Mn2AuAl in Pmmm, (001) in-plane biaxial strain of +1.5%
functional: PBE
electronic DOS in a window of about ±0.2 eV centered on the Fermi energy: 0.706 states/eV per atom
⟨v_F⟩: 3.380 10⁵ m/s
spin polarization near the Fermi level: -46.16 %
maximum local spin moment: 3.378 μB

CsCl-type rhodium aluminide, at a pressure of 5 GPa
functional: PBE
electronic DOS in a window of about ±0.2 eV centered on the Fermi energy: 0.268 states/eV per atom
⟨v_F⟩: 5.709 10⁵ m/s